DFT results

the gas-phase reaction Zn(iBu)Cl → ZnHCl + Me2C=CH2; transition-state theory on ωB97M-V//PBE0-D3(BJ) (remark: not checked against measurements); base-10 logarithm of the high-pressure limiting rate constant (in s⁻¹) at 200 °C -9.0; base-10 logarithm of the high-pressure limiting rate constant (in s⁻¹) at 300 °C -5.1; base-10 logarithm of the high-pressure limiting rate constant (in s⁻¹) at 400 °C -2.3
gas-phase reaction GaMe2(NHiPr) → GaHMe2 + HN=CMe2; transition-state theory on r2SCAN-D4//PBE0-D3(BJ) (remark: not checked against measurements; the saddle lies below the separated products); base-10 logarithm of the high-pressure limiting rate constant (in s⁻¹) at 200 °C -0.8; base-10 logarithm of the high-pressure limiting rate constant (in s⁻¹) at 300 °C 1.6; base-10 logarithm of the high-pressure limiting rate constant (in s⁻¹) at 400 °C 3.4